DFT results

electron-induced dipolar dissociation of gaseous MgBr(OH) into MgBr⁺ and OH⁻ / B2GP-PLYP-D3(BJ)//ωB97X-D3(BJ) (remark: not checked against measurements) / thermochemical onset at 0 K 10.47 eV
gas-phase dissociative ionization e⁻ + HfMeCl3 → HfCl3 + CH3⁺ + 2 e⁻ / r2SCAN-D4//ωB97X-D3(BJ) (remark: not checked against measurements) / thermochemical onset at 0 K 13.35 eV
gas-phase dissociative ionization e⁻ + Si(OMe)3(O2CH) → Si(OMe)3⁺ + O2CH + 2 e⁻ / ωB97M-V//ωB97X-D3(BJ) (remark: not checked against measurements) / thermochemical onset at 0 K 11.57 eV
process SnFCl(g) + e⁻ → SnCl(g) + F⁺(g) + 2e⁻ / PBE0-D3(BJ)//ωB97X-D3(BJ) (remark: not checked against measurements) / thermochemical onset at 0 K 22.39 eV
GeF(NH2)⁺ + NH2 + 2e⁻ channel in electron ionization of gas-phase GeF(NH2)2 / PBE0-D3(BJ)//ωB97X-D3(BJ) (remark: not checked against measurements) / thermochemical onset at 0 K 10.98 eV
gas-phase dissociative ionization e⁻ + SiMe2(iBu) → SiMe2 + iBu⁺ (rearranged) + 2 e⁻ / r2SCAN-D4//ωB97X-D3(BJ) (remark: not checked against measurements) / thermochemical onset at 0 K 9.13 eV
the gas-phase dissociative ionization e⁻ + SiH2(OEt)2 → SiH(OEt)2 + H⁺ + 2 e⁻ / CCSD(T)//ωB97X-D3(BJ) (remark: not checked against measurements) / thermochemical onset at 0 K 17.67 eV
gas-phase ion-pair formation e⁻ + Hf(EtCp)(NMe2) → Hf(NMe2)⁺ + EtCp⁻ + e⁻ / B2GP-PLYP-D3(BJ)//ωB97X-D3(BJ) (remark: not checked against measurements) / thermochemical onset at 0 K 8.30 eV